First-principles data

At the an optimally tuned hybrid (PBE-based) level, GaGeO2N (space group #12) shows a tuned share of exact exchange at short range of 25.4 % and a spread of the Wannier function that it's tuned on of 0.95 Å².